{"formula": "BiNi2Te3", "sg": "C2/m", "xc": "r2SCAN+rVV10", "energy width ΔE of the hyperbolic window [eV]": 0.00, "mean imaginary dielectric constant ε₂ due to interband transitions at wavelengths of 800 to 2500 nm": 42}
{"formula": "HfNiCu", "sg": "Cmcm", "xc": "r2SCAN", "energy width ΔE of the hyperbolic window [eV]": 0.00, "mean imaginary dielectric constant ε₂ due to interband transitions at wavelengths of 800 to 2500 nm": 37}
{"formula": "TaPt4Zn3", "sg": "P4/mmm", "xc": "r2SCAN", "energy width ΔE of the hyperbolic window [eV]": 0.00, "mean imaginary dielectric constant ε₂ due to interband transitions at wavelengths of 800 to 2500 nm": 37}
{"formula": "InSn3", "sg": "P-6m2", "xc": "r2SCAN", "energy width ΔE of the hyperbolic window [eV]": 0.00, "mean imaginary dielectric constant ε₂ due to interband transitions at wavelengths of 800 to 2500 nm": 86}
{"formula": "ordered Sr0.5Ca0.5Cu5", "sg": "Pmmm", "xc": "r2SCAN", "energy width ΔE of the hyperbolic window [eV]": 0.00, "mean imaginary dielectric constant ε₂ due to interband transitions at wavelengths of 800 to 2500 nm": 25}
{"formula": "Ta7In", "sg": "Cmmm", "xc": "r2SCAN", "energy width ΔE of the hyperbolic window [eV]": 0.00, "mean imaginary dielectric constant ε₂ due to interband transitions at wavelengths of 800 to 2500 nm": 48}
{"formula": "Sr2MgAu4Zn3", "sg": "P-4m2", "xc": "r2SCAN", "energy width ΔE of the hyperbolic window [eV]": 0.00, "mean imaginary dielectric constant ε₂ due to interband transitions at wavelengths of 800 to 2500 nm": 45}
{"formula": "Sc2Mg3Al3", "sg": "Pm", "xc": "r2SCAN", "energy width ΔE of the hyperbolic window [eV]": 0.00, "mean imaginary dielectric constant ε₂ due to interband transitions at wavelengths of 800 to 2500 nm": 35}
{"formula": "LaNi5Si3", "sg": "Cmcm", "xc": "r2SCAN", "energy width ΔE of the hyperbolic window [eV]": 0.00, "mean imaginary dielectric constant ε₂ due to interband transitions at wavelengths of 800 to 2500 nm": 39}
{"formula": "MgAgGa", "sg": "I4mm", "xc": "r2SCAN", "energy width ΔE of the hyperbolic window [eV]": 0.29, "mean imaginary dielectric constant ε₂ due to interband transitions at wavelengths of 800 to 2500 nm": 37}
{"formula": "ordered In0.2Ga0.6Al0.2", "sg": "C2/m", "xc": "r2SCAN", "energy width ΔE of the hyperbolic window [eV]": 0.00, "mean imaginary dielectric constant ε₂ due to interband transitions at wavelengths of 800 to 2500 nm": 103}
{"formula": "MnZn2", "sg": "I41/amd", "xc": "r2SCAN", "energy width ΔE of the hyperbolic window [eV]": 0.00, "mean imaginary dielectric constant ε₂ due to interband transitions at wavelengths of 800 to 2500 nm": 41}
{"formula": "Sc5RhGa4", "sg": "P4/mmm", "xc": "r2SCAN", "energy width ΔE of the hyperbolic window [eV]": 0.00, "mean imaginary dielectric constant ε₂ due to interband transitions at wavelengths of 800 to 2500 nm": 32}
{"formula": "CrNi2Ir", "sg": "P4/mmm", "xc": "r2SCAN", "energy width ΔE of the hyperbolic window [eV]": 0.00, "mean imaginary dielectric constant ε₂ due to interband transitions at wavelengths of 800 to 2500 nm": 51}
{"formula": "Pt2AgZn6", "sg": "C2/m", "xc": "r2SCAN", "energy width ΔE of the hyperbolic window [eV]": 0.00, "mean imaginary dielectric constant ε₂ due to interband transitions at wavelengths of 800 to 2500 nm": 39}
{"formula": "CaAu2Sn", "sg": "P63/mmc", "xc": "r2SCAN", "energy width ΔE of the hyperbolic window [eV]": 0.00, "mean imaginary dielectric constant ε₂ due to interband transitions at wavelengths of 800 to 2500 nm": 47}
{"formula": "Sr2IrZn3Ga4", "sg": "P-4m2", "xc": "r2SCAN", "energy width ΔE of the hyperbolic window [eV]": 0.00, "mean imaginary dielectric constant ε₂ due to interband transitions at wavelengths of 800 to 2500 nm": 38}
{"formula": "Ni3Cu2Ge", "sg": "Cmmm", "xc": "r2SCAN", "energy width ΔE of the hyperbolic window [eV]": 0.00, "mean imaginary dielectric constant ε₂ due to interband transitions at wavelengths of 800 to 2500 nm": 37}
{"formula": "Mg4Ag3Ga4", "sg": "C2/m", "xc": "r2SCAN", "energy width ΔE of the hyperbolic window [eV]": 0.00, "mean imaginary dielectric constant ε₂ due to interband transitions at wavelengths of 800 to 2500 nm": 40}
{"formula": "Sc6As2PSe3", "sg": "C2/m", "xc": "r2SCAN", "energy width ΔE of the hyperbolic window [eV]": 0.00, "mean imaginary dielectric constant ε₂ due to interband transitions at wavelengths of 800 to 2500 nm": 5.6}
{"formula": "Sc4MgCu", "sg": "P4/mmm", "xc": "r2SCAN", "energy width ΔE of the hyperbolic window [eV]": 0.00, "mean imaginary dielectric constant ε₂ due to interband transitions at wavelengths of 800 to 2500 nm": 34}
{"formula": "YSc3Ni8", "sg": "P3m1", "xc": "r2SCAN", "energy width ΔE of the hyperbolic window [eV]": 0.00, "mean imaginary dielectric constant ε₂ due to interband transitions at wavelengths of 800 to 2500 nm": 56}
{"formula": "Ba3Pd4Al2", "sg": "C2/m", "xc": "r2SCAN", "energy width ΔE of the hyperbolic window [eV]": 0.00, "mean imaginary dielectric constant ε₂ due to interband transitions at wavelengths of 800 to 2500 nm": 34}
{"formula": "CaMg4In15", "sg": "P4/mmm", "xc": "r2SCAN", "energy width ΔE of the hyperbolic window [eV]": 0.00, "mean imaginary dielectric constant ε₂ due to interband transitions at wavelengths of 800 to 2500 nm": 89}
{"formula": "Ca3Pt4Ga7", "sg": "C2/m", "xc": "r2SCAN", "energy width ΔE of the hyperbolic window [eV]": 0.00, "mean imaginary dielectric constant ε₂ due to interband transitions at wavelengths of 800 to 2500 nm": 52}
{"formula": "Rh5AgIn4", "sg": "P4/mmm", "xc": "r2SCAN", "energy width ΔE of the hyperbolic window [eV]": 0.00, "mean imaginary dielectric constant ε₂ due to interband transitions at wavelengths of 800 to 2500 nm": 30}
{"formula": "TiNbAuAl", "sg": "Pmmm", "xc": "r2SCAN", "energy width ΔE of the hyperbolic window [eV]": 0.00, "mean imaginary dielectric constant ε₂ due to interband transitions at wavelengths of 800 to 2500 nm": 46}
{"formula": "Au6InGe2", "sg": "C2/m", "xc": "r2SCAN", "energy width ΔE of the hyperbolic window [eV]": 0.00, "mean imaginary dielectric constant ε₂ due to interband transitions at wavelengths of 800 to 2500 nm": 67}
{"formula": "Ho2Al", "sg": "Pnma", "xc": "r2SCAN", "energy width ΔE of the hyperbolic window [eV]": 0.00, "mean imaginary dielectric constant ε₂ due to interband transitions at wavelengths of 800 to 2500 nm": 36}
{"formula": "Ni8AlSi2", "sg": "Immm", "xc": "r2SCAN", "energy width ΔE of the hyperbolic window [eV]": 0.00, "mean imaginary dielectric constant ε₂ due to interband transitions at wavelengths of 800 to 2500 nm": 50}
{"formula": "Ba2Ag4ZnGa3", "sg": "P-4m2", "xc": "r2SCAN", "energy width ΔE of the hyperbolic window [eV]": 0.00, "mean imaginary dielectric constant ε₂ due to interband transitions at wavelengths of 800 to 2500 nm": 37}
{"formula": "Hf3Zr3AlSb2", "sg": "P-62m", "xc": "r2SCAN", "energy width ΔE of the hyperbolic window [eV]": 0.00, "mean imaginary dielectric constant ε₂ due to interband transitions at wavelengths of 800 to 2500 nm": 31}